1. Li2UBr6 (C2/m), (110) surface, 11.3 Å film: N12 valence band maximum below the vacuum level 5.28 eV
2. SiTe (Cmc21), sheet, 2 layers: HISS+SOC valence band maximum below the vacuum level 5.06 eV
3. La2I5 (P21/m), (110) surface, 7.7 Å film: hybrid DFT (HSE06) (remark: doubtful: this k-mesh is coarse for a metal) valence band maximum below the vacuum level 4.65 eV
4. In2SnTeO8 (Cmmm), (010) surface, 10.5 Å film: DFT (r2SCAN) valence band maximum below the vacuum level 7.63 eV
5. CdBeSe<sub>2</sub> (100) surface (Pmn2<sub>1</sub>, #31), t<sub>film</sub> = 9.7 Å: DFT (PBEsol) valence band maximum below the vacuum level 5.86 eV
6. TiS<sub>3</sub>, freestanding sheet: DFT (r2SCAN) valence band maximum below the vacuum level 5.57 eV
7. Bi<sub>2</sub>AsS<sub>2</sub> (010) surface (C2/m, #12), t<sub>film</sub> = 4.0 Å: hybrid DFT (HSE06) valence band maximum below the vacuum level 5.32 eV
8. Ra<sub>2</sub>TeF<sub>2</sub> (100) surface (I4/mmm, #139), t<sub>film</sub> = 8.9 Å: HSEsol valence band maximum below the vacuum level 2.75 eV
9. ThNI (P4/nmm, #129), freestanding sheet, 1L nanosheet: r²SCAN+D3(BJ) valence band maximum below the vacuum level 6.18 eV
10. AgBa<sub>2</sub>LiP<sub>2</sub> (11-20) surface (P-6m2, #187), t<sub>film</sub> = 11.1 Å: DFT (r2SCAN) valence band maximum below the vacuum level 3.28 eV
11. KCNSe (010) surface (Pbcm, #57), t<sub>film</sub> = 6.7 Å: DFT (r2SCAN) valence band maximum below the vacuum level 5.97 eV
12. PbCs<sub>2</sub>Br<sub>4</sub> (100) surface (C2/m, #12), t<sub>film</sub> = 6.2 Å: TASK valence band maximum below the vacuum level 5.34 eV
13. CdO (0001) surface (P6<sub>3</sub>/m, #176), t<sub>film</sub> = 5.6 Å: hybrid DFT (HSE06) valence band maximum below the vacuum level 6.36 eV
14. ZnHg<sub>2</sub>Te<sub>3</sub> (010) surface (Cc, #9), t<sub>film</sub> = 13.5 Å: hybrid DFT (HSE06) valence band maximum below the vacuum level 5.38 eV
15. ordered Mg<sub>0.8</sub>Zn<sub>0.2</sub>Se (100) surface (I-4m2, #119), t<sub>film</sub> = 8.3 Å: BLYP valence band maximum below the vacuum level 5.87 eV
16. ZnGePAs (010) surface (Cc, #9), t<sub>film</sub> = 11.8 Å: WC valence band maximum below the vacuum level 5.14 eV